## Cr(110) on Ti-ended Ti3SiC2(0001) (312 MAX structure)
r2SCAN+rVV10 results
remark: this method failed its lab check
contact angle: 61 deg

## TiCoRuAl (F-43m), free holes
HSE06+SOC results
S (300 K, doping 1e+18 cm⁻³): 482 μV K⁻¹
S (300 K, doping 1e+19 cm⁻³): 289 μV K⁻¹
S (300 K, doping 1e+20 cm⁻³): 125 μV K⁻¹
S (300 K, doping 1e+21 cm⁻³): 33 μV K⁻¹

## Amm2 BaTiO3(010) on I4/mmm Bi2O2Se(103)
r2SCAN+rVV10 with HSE06 band edges results
CBO (BaTiO3 − Bi2O2Se): 0.93 eV

## Bi2Ti4O11 (C2/c), Nb-on-Ti substitution (Nb(Ti)), Wyckoff position 8f (0.05, 0.25, 0.64)
r2SCAN with HSE06 band edges results
transition level ε(1-/1+) measured from the VBM: 3.46 eV
transition level ε(1-/1+) measured down from the CBM: 0.13 eV

## Sr8RhAu2In (P2/m), Au-197 Mossbauer data
r2SCAN results
Au quadrupole splitting: 0.64 mm/s
electric field gradient Vzz at Au: 6.01 ×10²¹ V/m²
ηQ(Au): 0.17

## Ra2DyCu2CoO7 (Pmmm)
r2SCAN+U shifted to the HSE06 gap results
refractive index in the long-wavelength limit: 2.46
electronic dielectric constant: 6.08
RI at 589 nm: 3.01
zero-frequency electronic birefringence Δn(0): 0.429
Δn at 589 nm: 0.948
lowest photon energy with direct absorption coefficient α_dir ≥ 1 μm⁻¹: 2.28 eV

## Cu2GaAlS4 (I-42m)
r2SCAN results
remark: signs depend on the cell's orientation
SHG coefficient d14: 1.02 pm/V

## Y2VIr4Si3 (P-4m2)
r2SCAN results
Weiss temperature: 159 K

## La3AuIn2 (P4/mmm), 197Au Mössbauer spectrum
r2SCAN results
Au quadrupole splitting: 0.53 mm/s
electric field gradient Vzz at Au: 4.97 ×10²¹ V/m²
ηQ(Au): 0.00

## La2AuGa10 (I4/mmm), Au-197 Mossbauer data
r2SCAN results
Au quadrupole splitting: 0.46 mm/s
electric field gradient Vzz at Au: 4.38 ×10²¹ V/m²
ηQ(Au): 0.00

## MgVGe (P4/nmm)
r2SCAN results
remark: The state that began with all its spins parallel has lost its moments, and lies 51 meV per spin above this order in r2SCAN, which is far less than parallel spins do in the model. So its spins don't follow the model, and none of these values can be relied on
antiferromagnetic-to-paramagnetic transition temperature: 194 K

## HfSSe/Bi2Te2S van der Waals heterostructure
HSE06 with a spin-orbit shift results
computed energy gap of Bi2Te2S: 0.576 eV
computed energy gap of HfSSe: 1.411 eV

## HfCoNiPt (Pmmm)
r2SCAN+SOC results
magnetocrystalline anisotropy constant: 1.06 MJ/m³
magnetic anisotropy energy (MAE): 0.37 meV per magnetic atom

## ScAlO3 perovskite (Pnma), interstitial Sc, in the growth that favours it most
r2SCAN with HSE06 band edges results
remark: further charges may be stable
defect formation energy at mid-gap: 4.47 eV

## LaTaO4 (I41/a), negative charge carriers (e⁻)
HSE06+SOC results
S (300 K, doping 1e+18 cm⁻³): -728 μV K⁻¹
S (300 K, doping 1e+19 cm⁻³): -529 μV K⁻¹
S (300 K, doping 1e+20 cm⁻³): -331 μV K⁻¹
S (300 K, doping 1e+21 cm⁻³): -138 μV K⁻¹

## BaTiO3 (Amm2), Ta on Ti's site
r2SCAN with HSE06 band edges results
remark: further charges may be stable; By its imaginary polar vibration the perfect crystal would distort at 0 K, and these numbers are for the undistorted form
transition level ε(0/1+) measured down from the CBM: 0.04 eV

## Cu2MgSiSe2S2 (C2)
r2SCAN results
root-mean-square displacement of Cu along one axis at 0 K: 0.054 angstrom
root-mean-square displacement of Mg along one axis at 0 K: 0.062 angstrom
root-mean-square displacement of Si along one axis at 0 K: 0.048 angstrom
root-mean-square displacement of Se along one axis at 0 K: 0.043 angstrom
root-mean-square displacement of S along one axis at 0 K: 0.051 angstrom

## CoPdPt (Cmcm)
r2SCAN results
electric field gradient Vzz at Pt: -7.74 ×10²¹ V/m²
ηQ(Pt): 0.25

## TiRh2Ir (P4/mmm)
r2SCAN results
electric field gradient Vzz at Ir: -7.63 ×10²¹ V/m²
ηQ(Ir): 0.00
Ir quadrupolar coupling magnitude: 150 MHz
highest Ir NQR frequency: 75.2 MHz

## HgGeF6 (R-3)
r2SCAN results
electric field gradient Vzz at Hg: -1.28 ×10²¹ V/m²
ηQ(Hg): 0.00
Hg quadrupolar coupling magnitude: 12.0 MHz
highest Hg NQR frequency: 6.01 MHz

## HgIn2NpCl6 (R3)
r2SCAN+U results
electric field gradient Vzz at Hg: -2.63 ×10²¹ V/m²
ηQ(Hg): 0.00
Hg quadrupolar coupling magnitude: 24.6 MHz
highest Hg NQR frequency: 12.3 MHz

## Ir2In2Ga (Immm), 193Ir Mössbauer spectrum
r2SCAN results
Ir quadrupole splitting: -3.46 mm/s
electric field gradient Vzz at Ir: -22.0 ×10²¹ V/m²
ηQ(Ir): 0.36

## GaPSe2S2 (P1)
r2SCAN+rVV10 results
root-mean-square displacement of Ga along one axis at 0 K: 0.045 angstrom
root-mean-square displacement of P along one axis at 0 K: 0.047 angstrom
root-mean-square displacement of Se along one axis at 0 K: 0.046 angstrom
root-mean-square displacement of S along one axis at 0 K: 0.056 angstrom

## Ba4Zn3F14 (P-62m)
r2SCAN results
remark: signs depend on the cell's orientation
linear electro-optic coefficient r11: 0.06 pm/V